monoclinic SrGaTaO₅ (strontium gallium tantalum oxide) in C2/c, No. 15
functional: HSE06
E_f: -2.80 eV atom⁻¹

tetragonal intermetallic Nb₃Ni₂ in I4/mmm, No. 139, neutral nickel vacancy, 25 atoms per supercell
functional: MVS
average DOS within approximately ±0.4 eV of the Fermi level: 0.925 states/eV per atom

tetragonal Zr₂NbCN₂(001) surface in I4/mmm, No. 139, 13.7 Å thick film
functional: PET-OMAD-S (machine-learned potential)
surface formation energy: 1.00 J/m^2

rhombohedral Ti₂WMoC₄ (titanium tungsten molybdenum carbide) in R3m, No. 160
functional: PBEsol
average volume per atom: 10.0 Å³ per atom

trigonal intermetallic AuCu₃Sn₂Bi₂(112̄0) surface in P3m1, No. 156, 4.3 Å thick film
functional: r2SCAN
work function Φ: 4.31 eV

rhombohedral NaCrSe₂ (sodium chromium selenide) in R3m, No. 160, (112̄0) surface plane, 5.6 Å thick film
functional: r2SCAN
surface formation energy: 0.77 J/m^2

tetragonal intermetallic Ti₃Nb₂(001) surface in I4/mmm, No. 139, 21.8 Å thick film
functional: r2SCAN+D3(BJ)
work function Φ: 3.35 eV

trigonal Ba₃Hf₂VO₉ (barium hafnium vanadium oxide) in P3̄m1, No. 164, neutral oxygen vacancy (next to 2 Hf), 30-atom supercell, elemental reference states
functional: HSE06
remark: doubtful: it includes the strain energy of another functional's geometry
E_form: 5.20 eV